Calculated properties

Calculations on Ag self-diffusion along the Σ17 (410)[001] symmetric tilt grain boundary in fcc Ag with RPBE (remark: the same calculation in r2SCAN missed its lab check; may depend on the cell's width) yield an Em(Ag_i) along [1-40], self-interstitial of 0.66 eV.